DFT results

Within PBE0-D3(BJ)//ωB97X-D3(BJ), the gas-phase dissociative ionization e⁻ + TiCpMe3 → TiCpMe2⁺ + CH3 + 2 e⁻ (remark: not checked against measurements) is found to have a thermodynamic threshold (T = 0 K) of 8.91 eV.

The reaction Hf(NMe2)4 → C8H23HfN4* + H* (by C-H scission; Hf(NMe2)4 = tetrakis(dimethylamido)hafnium) at a full inhibitor layer of (dimethylamino)trimethylsilane (bound by SiMe3(NMe2) → SiC5H14N* + ½ H2; 1.8 per nm²), less one molecule per cell, on bare Pt(111) slab (1.67 nm² supercell) was studied in optB88-vdW//r2SCAN+rVV10 (remark: not checked against measurements), where its energy of the transition state with respect to the separated reactants equals -2.19 eV, its activation barrier from the adsorbed state equals 0.72 eV, its E_TS(inhibited) − E_TS(uninhibited), each at its best site equals 0.73 eV and its energy change of reaction from isolated reactants to adsorbed products equals -2.84 eV.

Within ωB97M-V//ωB97X-D3(BJ), electron-impact cracking of WOI gas to WO⁺ + I + 2e⁻ (remark: not checked against measurements) is found to have a thermodynamic threshold (T = 0 K) of 11.00 eV.

Within scalar-relativistic CCSD(T), the Al + Rb system (two neutral atoms in free space) (lowest-energy spin-unrestricted solution found) (remark: unlike r2SCAN's) is found to have a twice the total spin projection (2S_z) at 0.25 Å of 0.00, a twice the total spin projection (2S_z) at 0.4 Å of 0.00, a twice the total spin projection (2S_z) at 0.6 Å of 2, a twice the total spin projection (2S_z) at 0.7 Å of 2 and a twice the total spin projection (2S_z) at 0.8 Å of 2.

Within r2SCAN meta-GGA, the silicon-oxygen pair (Si_Y–O_i) in bixbyite yttria (q = +1, 6-fold coordinated Y site, host Y–O bond lengths 2.25–2.33 Å) is found to have a Bader partial charge q on one oxygen atom lying 0.9 Å from the defect center of -0.88 e, a Bader partial charge q on one oxygen atom lying 1.9 Å from the defect center of -1.56 e, a Bader partial charge q on one oxygen atom lying 2.0 Å from the defect center of -1.59 e, a Bader partial charge q on one oxygen atom lying 2.1 Å from the defect center of -0.77 e, a Bader partial charge q on one oxygen atom lying 2.3 Å from the defect center of -1.59 e and a Bader partial charge q on one oxygen atom lying 2.8 Å from the defect center of -1.42 e.

a free-standing (010) film of 6 cation layers cut from monoclinic (P21/c) Hf0.5Zr0.5O2 (Hf and Zr in alternate planes, with 1 × (O replaced by NH) on each face per 27 Å² cell) was studied in r2SCAN+rVV10 (remark: not checked against measurements), where its average cation Bader charge in cation layer 1 from the surface (averaged over both surfaces) equals 2.58 e, its average cation Bader charge in cation layer 2 from the surface (averaged over both surfaces) equals 2.65 e and its average cation Bader charge in cation layer 3 from the surface (averaged over both surfaces) equals 2.66 e.

the gas-phase dissociation SnF2(OH)2⁻ → SnF(OH)2 + F⁻ was studied in ωB97M-V//ωB97X-D3(BJ) (remark: not checked against measurements), where its dissociation energy D_0 equals 3.11 eV.

CH2NH* → CH2* + NH* on Al-terminated γ-TiAl(110) was studied in harmonic transition-state theory on r2SCAN+rVV10//rev-vdW-DF2 (remark: the same calculation in rev-vdW-DF2 missed its lab check on barriers; the slab's lower magnetic state isn't used), where its log10(k_f/s⁻¹) at 200 °C equals 6.5, its log10(k_f/s⁻¹) at 300 °C equals 7.7, its log10(k_f/s⁻¹) at 400 °C equals 8.6, its log10 of the backward rate constant in site⁻¹ s⁻¹ at 300 °C and unit coverages equals -6.5 and its log10 of the reactive sticking probability at 300 °C equals 0.0.

N2O/freestanding 1L-MoS2 with V_S in the top S plane at a concentration of 1 per 16 sites of that plane (associative (non-dissociative) adsorption at 0.72 nm⁻²) was studied in r2SCAN+rVV10 (remark: at best metastable, as a reacted form is lower in r2SCAN+rVV10), where its min. d(N–Mo), adsorbate N to surface Mo equals 2.10 Å, its largest change in N-N bond length on adsorption equals 0.341 Å and its largest N-O bond length change upon adsorption equals -0.004 Å.

A surface O atom (bonded to 2 Hf, and to Hf of the adsorbate; 0.6 Å below the adsorbate-free surface's top heavy atom) beside the adsorbed product of the step O-H* + O-Hf(OH)3* → (O)2Hf(OH)2* + H2O (earlier: HfCl4 binds at O-H and loses Cl as HCl, then H2O replaces the grafted group's Cl with OH, releasing HCl (three times)) on hydroxylated monoclinic HfO2(-111), with 2.3 terminal OH and 2.3 bridging OH per nm² (coverage 0.76 per nm²) was studied in PBEsol ΔSCF on r2SCAN+rVV10 geometries (remark: its lab check passed, but had no case like this; the product may have lower forms), where its BE(O 1s) relative to E_vac of the surface prior to adsorption (single-line experimental calibration) equals 535.70 eV and its O 1s binding energy shift relative to the substrate peak equals 0.35 eV.

A Zn atom (bonded to 4 O; 2.44 Å from the defect) at interstitial H (charge -1; as a hydroxyl; nearest metals Zn at 2.4 Å, In at 2.6 Å, In at 3.0 Å, Ga at 3.2 Å and Ga at 3.2 Å) in low-density a-InGaZnO4 model with ρ = 5.24 g·cm⁻³ was studied in r2SCAN meta-GGA (remark: such values missed their lab check; a learned potential made the glass; metals trap two of the electrons, and in HSE06 such forms are almost never as stable as charge +1; includes a lasting rearrangement of the glass), where its nuclear quadrupole coupling constant C_Q of ⁶⁷Zn equals -24.8 MHz and its EFG asymmetry parameter η equals 0.40.

Within DFT (PBEsol), V_Ru at the Al-terminated (111) surface of CsCl-type RuAl (bulk-truncated surface, most stable termination) (remark: the same calculation in r2SCAN missed its lab check on pure metals' adatoms; this ideal face wouldn't be stable in equilibrium; uses lower magnetic states in which it wasn't relaxed) is found to have a diffusion barrier E_m of 2.21 eV.

Within LAK on r2SCAN geometries, an O atom (neighbours Zn at 1.89 Å (which has 3 O), Ga at 1.89 Å (3 O), Zn at 2.08 Å (4 O), Zn at 2.10 Å (4 O); 2.57 Å from the defect) at an O vacancy (charge +1; the missing O was bonded to 1 Ga and 2 Zn; nearest metals Ga at 1.8 Å, Zn at 1.9 Å, Zn at 2.6 Å, Zn at 2.8 Å and Zn at 2.9 Å) in amorphous oxide of Ga and Zn in the atomic ratio 1:5 (remark: not checked against measurements; a learned potential made the glass; this form is never the stable one in HSE06) is found to have a ¹⁷O a_iso of -60.8 MHz, a smallest-magnitude principal value of the ¹⁷O hyperfine tensor of -51.4 MHz, an intermediate-magnitude principal value of the ¹⁷O hyperfine tensor of -51.6 MHz and a largest-magnitude principal value of the ¹⁷O hyperfine tensor of -79.5 MHz.

Within PBEsol ΔSCF on r2SCAN+rVV10 geometries, a Mo atom (in ClMoO2; bonded to 2 O and Cl, and to 2 O of the surface) of the adsorbed product of the step O-H* + MoO2Cl2 → O-MoO2Cl* + HCl on AlN(10-10), with one OH on each top Al and one H on each top N (coverage 1.08 per nm²) (remark: its lab check passed, but had no case like this; the surface is metastable, as it has a lower form; its calibration, in a metal, may not carry over; the product may have lower forms; less sure, as electrons probably drifted into a level that the hole pulls down; functionals disagree widely; less sure for a transition metal in a compound) is found to have a BE(Mo 3d5/2) relative to E_vac of the surface prior to adsorption (single-line experimental calibration) of 236.82 eV.

Aluminum on the tin site in alpha-tin monoxide (each chemical potential set to the energy per atom of the pure element) was studied in HSE06 hybrid DFT (remark: an unsure finite-size correction; not checked against measurements), where its ΔH_f (E_F = E_VBM + E_g/2) equals -2.04 eV, its q minimizing the formation energy E_f(q) at E_F = E_g/2 above the VBM equals 1 e and its E_f(q = +1, E_F = E_VBM) equals -2.21 eV.

A Cl atom (in CH3AlCl; bonded to Al) of reacted AlMe2Cl (split into CH3AlCl (on O) and CH3 (on Si)) on amorphous SiO2 with 4.1 F per nm² (coverage 0.69 per nm²) was studied in r2SCAN on r2SCAN+rVV10 geometries (remark: one small patch, and a learned potential made the glass; the surface is metastable, as it has a lower form; other products may be lower), where its Cl Bader charge (ground state) equals -0.82 e, its Bader charge of Cl with the core hole (hole charge included) equals 0.02 e and its core-hole-induced increase in the adsorbate's Bader electron count (overestimates CT) equals 0.12.

Interstitial N in zinc-blende GaAs in F-43m (with the pure elements as reservoirs) was studied in r2SCAN with HSE06 band edges + a polaron self-interaction correction (remark: a lower state may be missing; not checked against measurements), where its ΔH_f (E_F = E_VBM + E_g/2) equals 2.87 eV and its q minimizing the formation energy E_f(q) at E_F = E_g/2 above the VBM equals 0.00 e.

AlRe2 in I4/mmm (0.2 at% Al above stoichiometry) was studied in PBEsol + transition-state theory with r2SCAN vibrations (remark: the same calculation in r2SCAN missed its lab check on diffusion in compounds; a lower path may exist), where its E_a(Al, ∥ c, 300 °C) for net transport, non-tracer equals 5.60 eV, its log₁₀ of the c-axis Al diffusivity for net mass transport (not the tracer diffusivity) in cm²/s at 100 °C equals -77.5, its log₁₀ of the c-axis Al diffusivity for net mass transport (not the tracer diffusivity) in cm²/s at 300 °C equals -51.1 and its log₁₀ of the c-axis Al diffusivity for net mass transport (not the tracer diffusivity) in cm²/s at 400 °C equals -43.8.

AlH(CH3)I adsorbed on Al/Sc-terminated Al3Sc(111) was studied in RPBE//rev-vdW-DF2 (remark: the same calculation in rev-vdW-DF2 missed its lab check; some starts fell apart, so it may be short-lived), where its chemisorption or physisorption energy (negative if bound) equals -1.12 eV and its formation energy referenced to solid Al and gas-phase CH4, HI and H2 equals -1.01 eV.

A Zn atom (bonded to 4 O; 2.26 Å from the defect) at interstitial H (charge -1; as a hydroxyl; nearest metals Zn at 2.2 Å, Zn at 2.3 Å, In at 2.5 Å, In at 2.6 Å and In at 2.6 Å) in amorphous oxide of In and Zn in the atomic ratio 1:3 was studied in r2SCAN meta-GGA (remark: not checked against measurements; a learned potential made the glass; it may ionize in a larger cell; metals trap two of the electrons, and in HSE06 such forms are almost never as stable as charge +1; includes a lasting rearrangement of the glass; without the cell's charged background, about 0.2 eV higher per unit of positive charge; with the core hole its sign may differ), where its initial-state Zn 1s core-level binding energy shift relative to the Zn average in the defect-free film equals 0.84 eV and its Zn 1s BE shift (initial state only, same atom, defective minus pristine) equals 0.71 eV.

Within DD-PBE0, an interstitial O2 molecule in amorphous In-Zn oxide (In:Zn = 2:1) (at a site beside a void where it rests at charge 0 as a triplet O2 molecule, with O bonded to no metal, and O bonded to no metal) (remark: a learned potential made the glass; not checked against measurements, and a related check on crystals missed; one site in one model) is found to have a transition level ε(0/2-) measured down from the CBM of 0.93 eV, a transition level ε(0/-) measured down from the CBM of 1.05 eV and a transition level ε(-/2-) measured down from the CBM of 0.82 eV.

Y-doped polar orthorhombic ZrO2 (Pca2₁) with Y on 12.5% of cation sites and charge-compensating vacancies on 3.12% of O sites (single-domain (111) epitaxial film at 0% in-plane biaxial strain, single Zr28Y4O62 SQS, 1 ∥ long axis, 3 ∥ polarization defined relative to the fluorite phase) was studied in r2SCAN+rVV10 (remark: not checked against measurements; a more distorted form of the stress-free polar phase is lower), where its stiffness matrix element C11 equals 337 GPa, its stiffness matrix element C22 equals 364 GPa, its stiffness matrix element C33 equals 376 GPa, its stiffness matrix element C23 equals 132 GPa, its stiffness matrix element C13 equals 116 GPa and its stiffness matrix element C12 equals 142 GPa.

interstitial H in amorphous In-Ga-Zn oxide (In:Ga:Zn = 1:3:6) (154-atom sample no. 8) was studied in HISS (remark: a learned potential made the glass; not checked against measurements), where its thermodynamic transition level (+1/-1) below E_C (most favorable site per charge state, only hydride configurations at q = -1) equals -0.31 eV and its (+1/-1) charge transition level below the conduction band minimum, between the most stable site of each charge state equals -0.25 eV.

An In atom (with a share of the trapped electrons; neighbours O at 2.12, 2.24, 2.30, 2.47 and 2.52 Å; nearest metal In at 3.07 Å; 2.64 Å from the defect) at interstitial H (charge -1; as a hydroxyl; nearest metals In at 2.3 Å, Zn at 2.5 Å, In at 2.6 Å, Zn at 2.8 Å and In at 2.9 Å) in amorphous In-Ga-Zn oxide (In:Ga:Zn = 4:2:3) was studied in r2SCAN meta-GGA (remark: a learned potential made the glass; metals trap two of the electrons, and in HSE06 such forms are almost never as stable as charge +1; includes a lasting rearrangement of the glass), where its additional s electron count in the atom's sphere compared with its defect-free value equals 0.16.

Within rev-vdW-DF2, the reaction Ir(CH2CHCHCH2)(Cp)* + O* → Ir(CH2CHCCH2)(Cp)* + OH* on Ir(211) (remark: the barrier may be far too high, as the path may not begin at the reactant's lowest pose) is found to have a C-H bond length in the transition state (breaking bond) of 1.43 Å, a H-O bond length in the transition state (forming bond) of 1.20 Å, an absolute value of the transition-state imaginary frequency, frozen slab of 1487 cm-1, a q_ads(TS), net Bader charge of -0.40 e and a zero-point energy correction to the forward activation energy of -0.11 eV.

Within r2SCAN with HSE06 band edges, selenium on the germanium site in zincblende Ge0.5Si0.5 in F-43m (each chemical potential set to the energy per atom of the pure element) (remark: not checked against measurements) is found to have a ΔH_f (E_F = E_VBM + E_g/2) of 1.59 eV and a q minimizing the formation energy E_f(q) at E_F = E_g/2 above the VBM of 1 e.

The initial uptake of MoCl5 after the inhibitor pyridine (100 Pa; a layer with a one-molecule gap in each cell wherever it stays) on Mo(110) (bare) against a-Si3N4 terminated by NH2 at 4.3 per nm² and NH at 4.3 per nm² (P_prec = 10 Pa) was studied in transition-state theory on rev-vdW-DF2//r2SCAN+rVV10 (no better than guessing on published processes) (remark: this method missed its lab check on sticking probabilities; first steps on ideal surfaces, not a film's selectivity; one patch of a glass that a learned potential made; the slab has a lower form; this approach missed its lab check on selectivity; uptake on Mo(110) may be too high; uptake on Si3N4 may be too high), where its log10 of the uptake rate ratio of Mo(110) to Si3N4 at 250 °C equals 0.0 and its log10 of the uptake rate ratio of Mo(110) to Si3N4 at 400 °C equals 0.4.

Within optB88-vdW//rev-vdW-DF2, C2 adsorbed on the Rh(111) surface precovered with 7.9 × 10^14 O atoms/cm² (surface cell area 1.01 nm²) (remark: the same calculation in rev-vdW-DF2 missed its lab check on clean surfaces; the layer rearranges into a higher form than its reference, and a lower one may exist; the search may have missed a lower arrangement of the layer) is found to have a formation energy referenced to gas-phase CH4 and H2 of 5.47 eV and a ΔΔE_ads vs. clean surface (positive = weaker binding) of 1.84 eV.

Within PBEsol on rescaled r2SCAN geometries, a free-standing 1.7 nm thick (001) film of TiSi2 in Fddd (with a the shortest axis and c the longest, 8 atomic layers, with 5.1 F atoms/nm² adsorbed in an ordered layer on the top face) (remark: this method missed its lab check on elements' work functions) is found to have a (Φ_top + Φ_bottom)/2 of 4.68 eV.

thermally activated (plasma-free) ALD of TaSi2 on TaSi2(10-12) with Si termination, exposures in the order TaF5, SiH4, H2 (doses: 10 Pa for 2 s then 100 Pa for 10 s then 100 Pa for 10 s, with 5 s purges) was studied in a mean-field microkinetic model on r2SCAN+rVV10//rev-vdW-DF2 (worse than guessing on published processes) (remark: this model missed its lab check; some by-products' volatility is assumed; saturation is unsure, as dense layers rebuild the surface; self-limited growth), where its net GPC (Si, 200 °C) equals 3.3 atoms/nm² and its net GPC (Ta, 200 °C) equals 1.6 atoms/nm².

CH2CCCHCHC on Ni/Si-terminated NiSi(111) was studied in rev-vdW-DF2 (remark: this method missed its lab check), where its formation energy referenced to gas-phase CH4 and H2 equals 7.10 eV.

Within r2SCAN+rVV10, the SOCl2 adsorption complex on clean Cu(111) (coverage 1.14 per nm², reacted: split into SO (on Cu) and 2 × Cl (on Cu), 2 S-Cl bonds opened) (remark: this method missed its lab check) is found to have a reactive adsorption energy from the gas (negative if exothermic) of -4.45 eV.